DFT results

- Si_Al at the Σ3 (111)[1-10] STGB in CsCl-type NiAl, A = 0.57 nm² per solute: DFT (PBEsol) (remark: not checked against measurements) segregation energy from a substitutional site in bulk NiAl (negative if bound) (most stable site) -0.15 eV